compound  space group  system  functional  volume [Å³ per atom]
tetragonal Sn₃CuBa  I4mm  (100)-plane biaxial strain: +0.5%  MACE-MPA-0 (machine-learned potential)  27.6
orthorhombic In₂Al₂V₂Hf  Imm2  -  DFT (PBEsol)  17.1
cubic Cu₂TaTi  Fm3̄m  -  PET-OMAD-S (machine-learned potential)  14.3
monoclinic BiMn₂Se  C2/m  -  hybrid DFT (HSE06)  23.0
orthorhombic GaZn₂HgBa  Imm2  P = 2 GPa  vdW-DF3-opt1  22.1
rhombohedral MgCaAsCl  R3̄m  -  HSE06+D3(BJ)  23.4
Mg3NBi  Pm-3m  at 5 GPa  GAM  16.9
tetragonal MgK₂GeSe₄  I4̄2m  (110)-plane biaxial strain: +1.2%  DFT (PBEsol)  26.6